When monolayer WS2 on a polar monolayer of CuBiP2S6 (2×2 on 1×1 cells, the polar layer strained to fit, the polar layer's dipole away from WS2, which lies on its side without the Cu) is calculated with r2SCAN+rVV10 (remark: not checked against measurements), the valence band maximum of WS2 relative to that of the polar layer is 0.563 eV, the valence-band maximum (VBM) energy of WS2 aligned to the vacuum beneath the polar layer is -5.566 eV, the CBO (WS2 CBM minus polar-layer CBM) is 0.180 eV and the E_CB of WS2 on the vacuum scale (zero in the vacuum beneath the polar layer) is -3.679 eV.
We ran r²SCAN on a Zn atom (neighbours O at 1.91, 1.91 and 2.06 Å; nearest metal Ga at 2.88 Å; 1.98 Å from the defect) at an O vacancy (charge +1; the missing O was bonded to 1 In, 1 Ga and 2 Zn; nearest metals Ga at 1.9 Å, Zn at 2.0 Å, Zn at 2.3 Å, In at 2.8 Å and Ga at 3.5 Å) in amorphous multicomponent oxide with In, Ga and Zn cations in a mole ratio of 1:3:6 (remark: a learned potential made the glass; this form is never the stable one in HSE06) and found that its s-projected atomic spin population (PAW sphere) is 0.033 electrons, its p spin population ρ_p inside the atom's PAW sphere is 0.039 electrons and its d component of the site-projected spin magnetisation (PAW sphere) is 0.010 electrons.
When the reaction RuO4 → RuO4 (which only trades O with the surface, and is left with no bond to it) on amorphous MoO3 with 4.1 OH per nm² (a model of molybdenum's native oxide) (1.46 nm² cell, gas at 10 Pa) is calculated with transition-state theory on r2SCAN+rVV10 (remark: this method missed its lab check on sticking probabilities; a product has no bond to the surface, and might desorb; an upper limit; from a constrained structure, not a true saddle; one patch of a glass that a learned potential made; with estimated vibrations), the log k_b (base 10, backward reaction, s⁻¹) at 250 °C is 2.1.
We ran PBE0-D3(BJ)/SMD//B3LYP-D4 with 12 explicit outer waters on the aqueous equilibrium [Bi(H2PO4)(H2O)7]²⁺ ⇌ [Bi(H2PO4)(OH)(H2O)4]⁺ + 2 H2O + H⁺ (ligand, in any protonation state: phosphate) (remark: the same calculation in ωB97M-V/SMD missed its lab check; the method's mean absolute error on like measurements is 2.2 log units) and found that its acidity constant pK_a at 25 °C is 1.7.